PET-MAD-S 1.6 (machine-learned potential) run on tetragonal NbRh2Zn in P4/mmm finished: shear modulus (Hill average) = 62.17 GPa, Young's modulus (Hill average) = 168.6 GPa, elastic constant C11 = 246.0 GPa, elastic constant C12 = 161.3 GPa, elastic constant C13 = 172.7 GPa, elastic constant C33 = 258.2 GPa
SevenNet-0 (machine-learned potential) run on monoclinic SrCdH2O2F2 in Pm finished: shear modulus (Hill average) = 20.32 GPa, Young's modulus (Hill average) = 54.73 GPa, Poisson's ratio (Hill average) = 0.346, longitudinal speed of sound in a polycrystal = 4.545 km/s, transverse speed of sound in a polycrystal = 2.204 km/s, elastic Debye temperature = 309.7 K
MACE-MPA-0 (machine-learned potential) run on trigonal KNaAsH in P3m1 finished: shear modulus (Hill average) = 7.75 GPa, Young's modulus (Hill average) = 20.50 GPa, elastic constant C11 = 39.87 GPa, elastic constant C12 = 21.47 GPa, elastic constant C13 = 8.30 GPa, elastic constant C33 = 26.55 GPa
DFT (PBEsol) run on rhombohedral Y3Ag4InO8 in R-3m finished: shear modulus (Hill average) = 29.65 GPa, Young's modulus (Hill average) = 82.05 GPa, Poisson's ratio (Hill average) = 0.384
PET-MAD-S 1.6 (machine-learned potential) run on orthorhombic ordered In0.6Ga0.4As0.2P0.8 in Imm2 finished: shear modulus (Hill average) = 36.78 GPa, Young's modulus (Hill average) = 93.42 GPa, Poisson's ratio (Hill average) = 0.270, Vickers hardness (empirical estimate) = 5.553 GPa, longitudinal speed of sound in a polycrystal = 4.963 km/s, transverse speed of sound in a polycrystal = 2.785 km/s
PET-OMat-S+D3(BJ) (machine-learned potential) run on MgCd2HgS4 in Amm2 finished: shear modulus (Hill average) = 16.12 GPa, Young's modulus (Hill average) = 44.26 GPa, Poisson's ratio (Hill average) = 0.373, longitudinal speed of sound in a polycrystal = 4.037 km/s, transverse speed of sound in a polycrystal = 1.818 km/s, elastic Debye temperature = 209.9 K
MACE-MPA-0 (machine-learned potential) run on Ba2ScNaO4 in P4/mmm finished: shear modulus (Hill average) = 26.04 GPa, Young's modulus (Hill average) = 69.02 GPa, elastic constant C11 = 138.9 GPa, elastic constant C12 = 33.52 GPa, elastic constant C13 = 30.64 GPa, elastic constant C33 = 125.4 GPa
DFT (PBEsol) run on triclinic Pb3PO4F3 in P1 finished: shear modulus (Hill average) = 10.38 GPa, Young's modulus (Hill average) = 25.97 GPa, Poisson's ratio (Hill average) = 0.251, longitudinal speed of sound in a polycrystal = 2.226 km/s, transverse speed of sound in a polycrystal = 1.284 km/s
PET-MAD-S 1.6 (machine-learned potential) run on orthorhombic TaV5Sn6 in Immm finished: shear modulus (Hill average) = 66.79 GPa, Young's modulus (Hill average) = 163.4 GPa, highest zone-centre vibration of the computed cell = 332.5 cm⁻¹, energy of mixing from VSn and TaSn in the P6/mmm structure = 14.54 meV/atom, Poisson's ratio (Hill average) = 0.223, longitudinal speed of sound in a polycrystal = 4.903 km/s
DFT (PBEsol) run on cubic Cd4In6O12Te in I-43m finished: shear modulus (Hill average) = 15.74 GPa, Young's modulus (Hill average) = 44.16 GPa, elastic constant C11 = 91.32 GPa, elastic constant C12 = 67.27 GPa, elastic constant C44 = 18.86 GPa, highest zone-centre vibration of the computed cell = 620.5 cm⁻¹
DFT (PBEsol) run on tetragonal PbSi5C6 in P-4m2 finished: shear modulus (Hill average) = 147.4 GPa, Young's modulus (Hill average) = 354.0 GPa, elastic constant C11 = 439.1 GPa, elastic constant C12 = 30.87 GPa, elastic constant C13 = 126.6 GPa
PET-OMat-S (machine-learned potential) run on rhombohedral Sc2NS in R3m finished: shear modulus (Hill average) = 91.23 GPa, Young's modulus (Hill average) = 222.3 GPa, elastic constant C11 = 244.6 GPa, elastic constant C12 = 67.86 GPa, elastic constant C13 = 67.29 GPa, elastic constant C33 = 294.5 GPa
MACE-MPA-0 (machine-learned potential) run on orthorhombic Mn5As in Cmmm finished: shear modulus (Hill average) = 66.71 GPa, Young's modulus (Hill average) = 176.2 GPa, Poisson's ratio (Hill average) = 0.321, longitudinal speed of sound in a polycrystal = 5.495 km/s, transverse speed of sound in a polycrystal = 2.821 km/s, elastic Debye temperature = 416.2 K
PET-OMAD-S (machine-learned potential) run on orthorhombic HfZr2AlC4 in Pmmm finished: shear modulus (Hill average) = 118.2 GPa, Young's modulus (Hill average) = 298.7 GPa, Poisson's ratio (Hill average) = 0.264, longitudinal speed of sound in a polycrystal = 6.994 km/s, transverse speed of sound in a polycrystal = 3.963 km/s, elastic Debye temperature = 572.7 K
SevenNet-l3i5+D3(BJ) (machine-learned potential) run on rhombohedral CaAs2S4 in R-3m finished: shear modulus (Hill average) = 21.24 GPa, Young's modulus (Hill average) = 55.85 GPa, elastic constant C11 = 95.91 GPa, elastic constant C12 = 50.11 GPa, elastic constant C13 = 31.65 GPa, elastic constant C33 = 57.37 GPa
DFT (PBEsol) run on YLu3O8 in Cm finished: shear modulus (Hill average) = 71.91 GPa, Young's modulus (Hill average) = 188.7 GPa, highest zone-centre vibration of the computed cell = 897.9 cm⁻¹, energy of mixing from YO2 and LuO2 in the C2/m structure = 2.212 meV/atom, Poisson's ratio (Hill average) = 0.312, longitudinal speed of sound in a polycrystal = 5.577 km/s